Q: What does r²SCAN ΔSCF on r²SCAN+rVV10 geometries give for a surface O atom (bonded to H and 2 Al, and to Al of the adsorbate; level with the adsorbate-free surface's top heavy atom) beside the adsorbed product of the step O-AlMeCl* + O3 → O-AlCl(CH2-OOOH)* (earlier: AlMe2Cl monomer binds at O-H and loses Me as CH4) on hydroxylated α-Al₂O₃(0001) termination with 15.3 μ-OH/nm² (coverage = 0.73/nm2) (remark: its lab check passed, but had no case like this; the product may have lower forms)?
A: The core-level O 1s binding energy (from the vacuum level of the adsorbate-free surface, calibrated to one measured line) is 536.67 eV, the core-level O 1s binding-energy shift (relative to the substrate's own line) is 2.43 eV, the initial-state part of the O 1s shift (relative to the substrate's own line) is 1.76 eV and the final-state (screening) part of the O 1s shift (relative to the substrate's own line) is 0.67 eV.

Task: estimate the r²SCAN ΔSCF on r²SCAN+rVV10 geometries result for a surface O atom (bonded to 2 Zr, and to C of the adsorbate; 0.1 Å above the adsorbate-free surface's top heavy atom) beside intact adsorbed CO2 on bare, unpassivated (1̄11) surface of the monoclinic polymorph of ZrO₂ (coverage = 0.75/nm2) (remark: its lab check passed, but had no case like this).
Answer: core-level O 1s binding energy (from the vacuum level of the adsorbate-free surface, calibrated to one measured line) 536.83 eV, core-level O 1s binding-energy shift (relative to the substrate's own line) 1.68 eV, initial-state part of the O 1s shift (relative to the substrate's own line) 0.74 eV and final-state (screening) part of the O 1s shift (relative to the substrate's own line) 0.94 eV

Task: estimate the HSE06 ΔSCF on r²SCAN+rVV10 geometries result for an O atom (in C4H11HfO2; bonded to C and Hf; one of 2 alike) of the adsorbed product of the step O-Hf(OEt)3* → O-HfH(OEt)2* + MeCH=O (earlier: Hf(OEt)4 monomer binds at O-H and loses OEt as EtOH) on OH-terminated α-cristobalite SiO₂(101) bearing 4.9 single Si–OH groups per square nanometer (coverage = 0.61/nm2) (remark: its lab check passed, but had no case like this; the product may have lower forms).
Answer: core-level O 1s binding energy (from the vacuum level of the adsorbate-free surface, calibrated to one measured line) 536.80 eV and core-level O 1s binding-energy shift (relative to the substrate's own line) -1.16 eV

Task: estimate the PBEsol ΔSCF on r²SCAN+rVV10 geometries result for a surface O atom (bonded to 3 Hf; 3.2 Å below the adsorbate-free surface's top heavy atom) beside intact adsorbed AlMe2(OiPr) on fluorinated (1̄11) surface of monoclinic HfO₂ with 18.3 F atoms per nm² (coverage = 0.76/nm2) (remark: its lab check passed, but had no case like this; the surface is metastable, as it has a lower form; a bond of the surface opens).
Answer: core-level O 1s binding energy (from the vacuum level of the adsorbate-free surface, calibrated to one measured line) 537.61 eV and core-level O 1s binding-energy shift (relative to the substrate's own line) -0.22 eV

Task: estimate the r²SCAN ΔSCF on r²SCAN+rVV10 geometries result for a surface O atom (bonded to 4 La; 1.0 Å below the adsorbate-free surface's top heavy atom) beside reacted SiH2Cl2 (split into ClH2Si (on La and O) and Cl (on La)) on bare hexagonal La2O3(0001) (coverage 0.83 per nm²) (remark: its lab check passed, but had no case like this; other products may be lower; a little less sure, as it converged slowly).
Answer: core-level O 1s binding energy (from the vacuum level of the adsorbate-free surface, calibrated to one measured line) 532.95 eV

Q: What does PBEsol ΔSCF on r²SCAN+rVV10 geometries give for a surface O atom (bonded to Si, and to Sn of the adsorbate; level with the adsorbate-free surface's top heavy atom) beside the adsorbed product of the step O-H* + Sn(NMe2)4 → O-Sn(NMe2)3* + HNMe2 on Si(100)-2×1 surface saturated with H–Si–Si–OH dimers, all oriented the same way within a row (coverage = 0.85/nm2) (remark: its lab check passed, but had no case like this; the surface is metastable, as it has a lower form; the product may have lower forms)?
A: The core-level O 1s binding energy (from the vacuum level of the adsorbate-free surface, calibrated to one measured line) is 535.33 eV.

Q: What does PBEsol ΔSCF on r²SCAN+rVV10 geometries give for a surface O atom (bonded to 2 H and Zn; donating 2 H bonds to O; 0.6 Å above the adsorbate-free surface's top heavy atom) beside reacted HCOOH (split into OH (on Zn) and CHO (on O and Zn)) on hydroxylated (0001) surface of wurtzite ZnO with 5.6 bridging OH groups per nm² (coverage = 0.92/nm2) (remark: the slab has an unscreened polarization field; the slab's own field lowers the top's lines by roughly 0.2 eV against the substrate's; other products may be lower)?
A: The core-level O 1s binding energy (from the vacuum level of the adsorbate-free surface, calibrated to one measured line) is 536.20 eV and the core-level O 1s binding-energy shift (relative to the substrate's own line) is 2.67 eV.

Task: estimate the r²SCAN ΔSCF on r²SCAN+rVV10 geometries result for a surface O atom (bonded to 2 Ga, and to Zr of the adsorbate; 1.7 Å below the adsorbate-free surface's top heavy atom) beside the adsorbed product of the step O-H* + ZrCl4 → O-ZrCl3* + HCl on hydroxylated β-Ga₂O₃(010) (5.8 terminal OH/nm², 5.8 bridging OH/nm²) (coverage = 0.73/nm2) (remark: its lab check passed, but had no case like this; the product may have lower forms).
Answer: core-level O 1s binding energy (from the vacuum level of the adsorbate-free surface, calibrated to one measured line) 535.82 eV, core-level O 1s binding-energy shift (relative to the substrate's own line) 0.08 eV, initial-state part of the O 1s shift (relative to the substrate's own line) 0.17 eV and final-state (screening) part of the O 1s shift (relative to the substrate's own line) -0.09 eV

Task: estimate the PBEsol ΔSCF on r²SCAN+rVV10 geometries result for an O atom (bonded to C and Si, and to Si of the surface; O-C 1.45 Å, O-Si 1.99 Å, O-surface Si 1.65 Å) of intact adsorbed Si(OEt)4 on bare β-Si3N4(0001) (coverage 0.67 per nm²) (remark: its lab check passed, but had no case like this; the surface is metastable, as it has a lower form; partly dissociated, with a bond stretched by over 18%).
Answer: core-level O 1s binding energy (from the vacuum level of the adsorbate-free surface, calibrated to one measured line) 538.67 eV

Task: estimate the PBEsol ΔSCF on r²SCAN+rVV10 geometries result for a surface O atom (bonded to Ti, and to Ti of the adsorbate; 0.3 Å above the adsorbate-free surface's top heavy atom) beside the adsorbed product of the step O-Ti(OEt)3* + H2O → O-Ti(OH)(OEt)2* + EtOH (earlier: Ti(OEt)4 monomer binds at O-H and loses OEt as EtOH) on hydroxylated anatase TiO₂ (001) facet with 4.7 singly coordinated OH groups per nm² (coverage = 0.78/nm2) (remark: its lab check passed, but had no case like this; the real surface's full reconstruction is left out; the product may have lower forms).
Answer: core-level O 1s binding energy (from the vacuum level of the adsorbate-free surface, calibrated to one measured line) 535.42 eV and core-level O 1s binding-energy shift (relative to the substrate's own line) -0.27 eV

Task: estimate the r²SCAN ΔSCF on r²SCAN+rVV10 geometries result for an O atom (in CH3O; bonded to C, and to Ge of the surface) of the adsorbed product of the step MeOH → OMe* + H* (MeOH dissociates at a bond to H) on Ge(100)-p(2×2) (clean, buckled dimers) (coverage = 0.78/nm2) (remark: the product may have lower forms).
Answer: core-level O 1s binding energy (from the vacuum level of the adsorbate-free surface, calibrated to one measured line) 535.80 eV

Task: estimate the HSE06 ΔSCF on r²SCAN+rVV10 geometries result for an O atom (bonded to C and Al, and to Mg of the surface) of intact adsorbed AlMe2(OiPr) on bare MgO(100) (coverage 0.71 per nm²) (remark: its lab check passed, but had no case like this).
Answer: core-level O 1s binding energy (from the vacuum level of the adsorbate-free surface, calibrated to one measured line) 535.55 eV and core-level O 1s binding-energy shift (relative to the substrate's own line) 1.85 eV

Q: What does r²SCAN ΔSCF on r²SCAN+rVV10 geometries give for an O atom (in C9H21O3Ti; bonded to C and Ti, and to Mo of the surface) of reacted Ti(OiPr)4 (split into C9H21O3Ti (on Mo and O) and C3H7O (on Mo)) on Mo(110), with half a layer of O in threefold hollows (2×1) (coverage 0.55 per nm²) (remark: its lab check passed, but had no case like this; other products may be lower)?
A: The core-level O 1s binding energy (from the Fermi level, calibrated to one measured line) is 531.19 eV.

Q: What does r²SCAN ΔSCF on r²SCAN+rVV10 geometries give for a surface O atom (bonded to H and Ta, and to Zr of the adsorbate; donating an H bond to O; 1.1 Å below the adsorbate-free surface's top heavy atom) beside the adsorbed product of the step O-Zr(NMe2)3* + H2O → O-Zr(NMe2)2(OH)* + HNMe2 (earlier: Zr(NMe2)4 binds at O-H and loses NMe2 as HNMe2) on amorphous Ta₂O₅ surface at a coverage of 4.7 OH per nm² (coverage = 0.79/nm2) (remark: its lab check passed, but had no case like this; one small patch, and a learned potential made the glass; the surface is metastable, as it has a lower form; one NMe2 had taken a further hydrogen beforehand, which the equation doesn't show; the product may have lower forms)?
A: The core-level O 1s binding energy (from the vacuum level of the adsorbate-free surface, calibrated to one measured line) is 536.34 eV, the core-level O 1s binding-energy shift (relative to the substrate's own line) is 1.11 eV, the initial-state part of the O 1s shift (relative to the substrate's own line) is 0.24 eV and the final-state (screening) part of the O 1s shift (relative to the substrate's own line) is 0.87 eV.